Calculated properties

With HSE06 on r2SCAN geometries, we obtain for a Ga atom (bonded to 4 O; 2.84 Å from the defect) at an O vacancy holding one H (charge +1; as H on metal; the missing O was bonded to 2 Ga and 1 Zn; nearest metals Ga at 1.8 Å, Zn at 2.0 Å, Ga at 2.8 Å, Zn at 3.3 Å and Ga at 3.5 Å) in amorphous In-Ga-Zn oxide (In:Ga:Zn = 1:3:2) (remark: such values missed their lab check; a learned potential made the glass; includes a lasting rearrangement of the glass) a NQCC C_Q for Ga-71 of 23.5 MHz.

With harmonic transition-state theory on RPBE//rev-vdW-DF2, we obtain for the reaction Cu(dmap)2* → Cu(dmap)* + dmap* on Al-terminated θ-CuAl2(001) (dmap: 1-dimethylamino-2-propoxide) (remark: a bond is so stretched that an adsorbate may be little more than its pieces) a log10 of the forward rate coefficient in s⁻¹ at 200 °C of 12.0, a log10 of the forward rate coefficient in s⁻¹ at 300 °C of 12.1 and a log10 of the forward rate coefficient in s⁻¹ at 400 °C of 12.2.